First-principles data

DFT (r2SCAN) predicts that the aluminum–chlorine complex (AlZr–ClO) in baddeleyite (zirconia) (charge 0, on the O site with 3 Zr at 2.05 to 2.16 Å) (remark: such values missed their lab check) has a mean initial-state O 1s binding energy shift of 2 atoms at 2.1 Å from the defect centre, relative to the pristine crystal of -0.23 eV, an initial-state O 1s core-level shift ΔE<sub>B</sub> with respect to the perfect crystal for the atom at 2.3 Å from the defect centre of -0.33 eV, an initial-state O 1s core-level shift ΔE<sub>B</sub> with respect to the perfect crystal for the atom at 2.4 Å from the defect centre of -0.26 eV, an initial-state O 1s core-level shift ΔE<sub>B</sub> with respect to the perfect crystal for the atom at 2.7 Å from the defect centre of -0.58 eV, an initial-state O 1s core-level shift ΔE<sub>B</sub> with respect to the perfect crystal for the atom at 3.0 Å from the defect centre of 0.06 eV and an initial-state O 1s core-level shift ΔE<sub>B</sub> with respect to the perfect crystal for the atom at 3.3 Å from the defect centre of 0.09 eV.
DFT (r2SCAN) predicts that the lutetium–copper complex (Lu<sub>Hf</sub>–Cu<sub>i</sub>) in baddeleyite-type hafnium oxide (charge +2) (remark: such values missed their lab check) has an initial-state O 1s core-level shift ΔE<sub>B</sub> with respect to the perfect crystal for the atom at 4.7 Å from the defect centre of 0.61 eV and an initial-state O 1s core-level shift ΔE<sub>B</sub> with respect to the perfect crystal for the atom at 5.2 Å from the defect centre of 0.58 eV.
DFT (r2SCAN) predicts that Al on Zr's site next to Ta on Hf's site in HfZrO4 in Pc (polar orthorhombic phase, Hf and Zr in alternate (001) planes, charge -2) (remark: such values missed their lab check) has an initial-state O 1s core-level shift ΔE<sub>B</sub> with respect to the perfect crystal for the atom at 0.7 Å from the defect centre of 0.07 eV, an initial-state O 1s core-level shift ΔE<sub>B</sub> with respect to the perfect crystal for the atom at 2.1 Å from the defect centre of -0.46 eV, an initial-state O 1s core-level shift ΔE<sub>B</sub> with respect to the perfect crystal for the atom at 2.3 Å from the defect centre of -0.20 eV, an initial-state O 1s core-level shift ΔE<sub>B</sub> with respect to the perfect crystal for the atom at 2.6 Å from the defect centre of -0.32 eV, an initial-state O 1s core-level shift ΔE<sub>B</sub> with respect to the perfect crystal for the atom at 2.8 Å from the defect centre of -0.63 eV and an O 1s BE shift vs. the defect-free crystal in the initial-state approximation (single atom 3.0 Å from the defect centre, 3rd highest in value of 3 environments at this distance) of -0.82 eV.
DFT (r2SCAN) predicts that Si on La's site next to Si on La's site in hexagonal La2O3 in P-3m1 (charge 0) (remark: such values missed their lab check) has an initial-state O 1s core-level shift ΔE<sub>B</sub> with respect to the perfect crystal for the atom at 4.4 Å from the defect centre of -0.42 eV, an initial-state O 1s core-level shift ΔE<sub>B</sub> with respect to the perfect crystal for the atom at 4.5 Å from the defect centre of -0.35 eV and an initial-state O 1s core-level shift ΔE<sub>B</sub> with respect to the perfect crystal for the atom at 5.7 Å from the defect centre of -0.37 eV.
DFT (r2SCAN) predicts that the fluorine–vacancy complex (FO–VHf) in zircon-type hafnium silicate (charge -3) (remark: such values missed their lab check) has a mean initial-state O 1s binding energy shift of 2 atoms at 3.3 Å from the defect centre, relative to the pristine crystal of -0.59 eV, an initial-state Si 2p core-level shift ΔE<sub>B</sub> with respect to the perfect crystal for the atom at 3.4 Å from the defect centre of -1.32 eV, an initial-state O 1s ΔBE referenced to the defect-free host (1 atom, distance to defect center 3.4 Å, algebraic minimum over 2 nonequivalent sites at that distance) of -1.96 eV, an initial-state O 1s core-level binding energy shift relative to the pristine crystal, averaged over 2 atoms at 3.4 Å from the defect center (higher value of 2 inequivalent site types at that distance) of -0.45 eV and an initial-state O 1s core-level shift ΔE<sub>B</sub> with respect to the perfect crystal for the atom at 3.5 Å from the defect centre of -0.44 eV.
DFT (r2SCAN) gives the carbon–hafnium complex (CO–HfGa) in β-gallium oxide in C2/m, #12 (charge -1, on the Ga site with 6 O at 1.94 to 2.08 Å and the O site with 4 Ga at 1.87 to 2.08 Å) (remark: such values missed their lab check) an initial-state O 1s core-level shift ΔE<sub>B</sub> with respect to the perfect crystal for the atom at 2.2 Å from the defect centre of -0.47 eV, an initial-state O 1s core-level shift ΔE<sub>B</sub> with respect to the perfect crystal for the atom at 2.3 Å from the defect centre of -0.86 eV, an initial-state O 1s core-level shift ΔE<sub>B</sub> with respect to the perfect crystal for the atom at 2.4 Å from the defect centre of -0.20 eV, an initial-state O 1s core-level shift ΔE<sub>B</sub> with respect to the perfect crystal for the atom at 2.5 Å from the defect centre of -0.41 eV, an initial-state O 1s ΔBE referenced to the defect-free host (1 atom, distance to defect center 3.1 Å, algebraic minimum over 2 nonequivalent sites at that distance) of -1.00 eV and an initial-state O 1s core-level binding energy shift relative to the pristine crystal, averaged over 2 atoms at 3.1 Å from the defect center (higher value of 2 inequivalent site types at that distance) of -0.50 eV.
DFT (r2SCAN) predicts that Ge on Al's site next to Zr on Al's site in α-Al2O3 in R-3c (charge -2) (remark: such values missed their lab check) has a mean initial-state O 1s binding energy shift of 3 atoms at 2.0 Å from the defect centre, relative to the pristine crystal of -1.36 eV, a mean initial-state O 1s binding energy shift of 3 atoms at 2.6 Å from the defect centre, relative to the pristine crystal of -1.05 eV, a mean initial-state O 1s binding energy shift of 3 atoms at 3.3 Å from the defect centre, relative to the pristine crystal of -0.98 eV, an initial-state O 1s core-level shift ΔE<sub>B</sub> with respect to the perfect crystal for the atom at 4.2 Å from the defect centre of -0.33 eV and a mean initial-state O 1s binding energy shift of 3 atoms at 6.1 Å from the defect centre, relative to the pristine crystal of -1.17 eV.
DFT (r2SCAN) gives the aluminum–hydrogen complex (Al<sub>Y</sub>–H<sub>i</sub>) in C-type yttrium oxide (charge +1, on the Y site with 6 O at 2.25 to 2.33 Å) (remark: such values missed their lab check) an initial-state O 1s core-level shift ΔE<sub>B</sub> with respect to the perfect crystal for the atom at 1.4 Å from the defect centre of 0.81 eV, an initial-state O 1s core-level shift ΔE<sub>B</sub> with respect to the perfect crystal for the atom at 1.8 Å from the defect centre of 1.44 eV, an initial-state O 1s core-level shift ΔE<sub>B</sub> with respect to the perfect crystal for the atom at 2.2 Å from the defect centre of 0.48 eV, an initial-state O 1s core-level shift ΔE<sub>B</sub> with respect to the perfect crystal for the atom at 2.3 Å from the defect centre of 0.46 eV, an initial-state O 1s core-level shift ΔE<sub>B</sub> with respect to the perfect crystal for the atom at 2.8 Å from the defect centre of 0.59 eV and an initial-state O 1s core-level shift ΔE<sub>B</sub> with respect to the perfect crystal for the atom at 3.1 Å from the defect centre of -0.28 eV.